| Crystal | Space group | Method | Remark | Formation energy from the elements [eV/atom] |
|---|---|---|---|---|
| Sr3Ga4 | Immm | optB88-vdW | doubtful: it includes the strain energy of another functional's geometry | -0.51 |
| LaSi2NbO8 | I-4m2 | DFT (LDA) | - | -3.12 |
| La3Tl3S3TeSe2 | Cm | TM | - | -1.45 |
| RbZnAlBr6 | P312 | DFT-PBEsol | - | -1.30 |
| Ti2VAlC2 | P6_3mc | PET-OMat-S (machine-learned potential) | - | -0.74 |
| RbAuTeSe2 | C2/c | PET-OMat-S (machine-learned potential) | - | -0.48 |
| ZrNbVN3 | Cm | r2SCAN+SOC | - | -1.31 |
| LiHfRhGe | F-43m | DFT-PBEsol | - | -0.76 |